Simulation summary

Crystal & Space group & System & Method & Result \\
\hline
AgBa₂ & #38 & - & DFT-LDA & density of states within about 0.2 eV of the Fermi energy 0.974 states/eV per atom; Fermi-surface average of vF 3.058 10⁵ m/s \\
In₃Rh₂ & #164 & ε = -2.4% along [0001], all other strain components zero & DFT-LDA & density of states within about 0.2 eV of the Fermi energy 0.627 states/eV per atom; elastic strain energy 9.790 meV atom⁻¹; tension-positive uniaxial stress -7.332 GPa \\
AlMoNbTi & #99 & strained +3.6% in shear between [001] and [110] & HSE & density of states within about 0.2 eV of the Fermi energy 0.309 states/eV per atom; Fermi-surface average of vF 3.192 10⁵ m/s; elastic strain energy 5.421 meV atom⁻¹; shear stress component 2.779 GPa \\
NiPZn & #129 & - & optB86b-vdW & density of states within about 0.2 eV of the Fermi energy 0.426 states/eV per atom \\
NbPt & #51 & - & LDA (VWN) & density of states within about 0.2 eV of the Fermi energy 0.860 states/eV per atom; Fermi-surface average of vF 4.046 10⁵ m/s \\
Ni4InGe3 & Im-3m & - & optB86b-vdW & density of states within about 0.2 eV of the Fermi energy 0.513 states/eV per atom \\
In₃Pd₂ & #164 & -1.2% axial strain in the [0001] direction & BLYP & density of states within about 0.2 eV of the Fermi energy 0.313 states/eV per atom; elastic strain energy 0.900 meV atom⁻¹; tension-positive uniaxial stress -0.942 GPa \\
AuCu₂Pd & #160 & - & r²SCAN+rVV10 & density of states within about 0.2 eV of the Fermi energy 0.366 states/eV per atom; Fermi-surface average of vF 8.002 10⁵ m/s \\
NbSn₂Te₆ & #12 & - & optB86b-vdW & density of states within about 0.2 eV of the Fermi energy 0.593 states/eV per atom \\
NbTa2W3 & Amm2 & - & AM05 & density of states within about 0.2 eV of the Fermi energy 0.709 states/eV per atom \\
Al₂PdPt & #225 & - & revTPSS & density of states within about 0.2 eV of the Fermi energy 0.322 states/eV per atom; Fermi-surface average of vF 9.926 10⁵ m/s \\
CoPTi₄ & #97 & - & TM & density of states within about 0.2 eV of the Fermi energy 1.289 states/eV per atom \\
Sc2C & I41/amd & on the lattice of Sc2O & r²SCAN-L & density of states within about 0.2 eV of the Fermi energy 0.608 states/eV per atom \\
ScRhAu2 & P4/mmm & - & DFT-LDA & density of states within about 0.2 eV of the Fermi energy 0.164 states/eV per atom; shear modulus (VRH average) 76.11 GPa; Young's modulus (Voigt–Reuss–Hill average) 201.9 GPa; elastic stiffness coefficient c11 284.7 GPa; elastic stiffness coefficient c12 147.9 GPa; elastic stiffness coefficient c13 151.8 GPa \\
MoZr₂ & #12 & cell parameters taken from Ti₂Mo & rSCAN & density of states within about 0.2 eV of the Fermi energy 1.083 states/eV per atom; Fermi-surface average of vF 4.607 10⁵ m/s \\
NbRu7 & Cmm2 & - & r²SCAN & density of states within about 0.2 eV of the Fermi energy 0.849 states/eV per atom \\